DFT results

Task: estimate the DFT (r2SCAN) result for RaBi₂O₆ (space group P3̄1m) (on the lattice of RaSb2O6).
Answer: computed bandgap energy 2.32 eV